DFT results

Compound	Space group	Case	Method	Remark	Result
Rb2PdHg2Cl8	C2/m	neutral vacant Hg site (VHg), simulation box of 26 atoms	DFT-HSE06	-	average nearest-neighbor outward relaxation at the defect site 0.303 Å; greatest distance moved by any host atom 2.200 Å
HgZnTe2	P3m1	Sb replacing Te (SbTe) (next to 4 Hg), 1 of 16 replaced	vdW-DF3-opt1	doubtful: it includes the strain energy of another functional's geometry	substitutional energy 0.6 eV
SnSi5N8	Pm	-	DFT-r2SCAN	-	calculated widest DOS gap near the Fermi level E_F 3.560 eV; calculated energy of the lowest unoccupied state relative to the highest occupied state 3.560 eV
LaPd2Zn2	Fmmm	-	DFT-PBEsol	-	atomic volume 19 Å3/atom
Sc2NiIn8	P4/mmm	-	HISS	-	electronic density of states near the Fermi level (within about 0.4 eV) 0.308 states/eV per atom
CdO	Fm-3m	Er substituting for Cd, 1 in 16	MS0	doubtful: it includes the strain energy of another functional's geometry	substitutional energy -6.1 eV
Ti2RuNi2Al5	P4/mmm	-	DFT-PBEsol	-	heat of formation -0.6 eV atom⁻¹
Ba2LaRhO6	Fm-3m	N replacing O (NO), 1 of 18 replaced	DFT-PBEsol	-	electronic density of states near the Fermi level (within about 0.4 eV) 0.416 states/eV per atom; spin polarization near the Fermi level -48.37 %; total magnetization of the cell 2.978 μB; largest local magnetic moment (spin contribution) 0.964 μB
V8Ir	I4/mmm	(100)-oriented surface, thickness t = 4.4 Å	DFT-r2SCAN	-	electronic density of states near the Fermi level (within about 0.2 eV) 1.716 states/eV per atom
Ir2Rh	P-3m1	(0001) surface, 19.8 Å film	DFT-HSE06	-	work function Φ 5.6 eV
Ga2Al2NP3	P3m1	neutral P-on-Ga antisite defect (PGa) (next to 1 N), 32-atom supercell, elemental reference states	MACE-MPA-0 (machine-learned potential)	-	defect formation energy 1.2 eV
KMnCl3	P2_1/m	(010)-oriented surface, thickness t = 7.8 Å	DFT-r2SCAN	not the ground state	EA 2.7 eV